La10Sb3Te3 (P-62m); r²SCAN+rVV10; electron count per formula unit in the interstitial region 0.30